First-principles data

With HSE06, we obtain for CsNa2CuS2 (I4/mmm, No. 139) a theoretical smallest direct gap of 3.732 eV.
Calculations on a RbAlPH(11-20) slab (P63mc, No. 186) (5.9 Å film) with PBEsol yield an ionization energy of 3.64 eV.
With r²SCAN+SOC, we obtain for a SrCuP(11-20) slab (P-6m2, No. 187) (18.2 Å film) a work function of 2.93 eV.
Calculations on Bi_Se in CuAl2AsSe2 (I-4m2, No. 119) (1 in 10) with HSE06 (remark: doubtful) yield a theoretical widest gap near the Fermi level of 0.761 eV.
With PBEsol, we obtain for HfPt2Si2 (I4/mmm, No. 139) (remark: without LO-TO splitting) a highest zone-center phonon frequency of 567 cm-1.
With HSE12s, we obtain for Ga_Ir[0] in BaCaIrGa (R3m, No. 160) (28-atom cell) a density of states within about 0.4 eV of the Fermi level of 0.666 states/eV per atom.
Calculations on a neutral Ga-on-C antisite in TiMo2GaC2 (P63/mmc) (48-atom cell, from the pure elements) with r2SCAN yield a formation energy of 4.44 eV.
Calculations on Mo2CoNi (I4/mmm, No. 139) with r2SCAN yield a density of states within about 0.4 eV of the Fermi level of 0.703 states/eV per atom, a spin polarisation near the Fermi level of 24.29 % and a largest spin moment on one atom of 1.318 μB.